DFT results

CdNa$_2$O$_2$ [P2$_1$2$_1$2$_1$] by DFT-r2SCAN => total magnetic moment per atom 0.00 μB per atom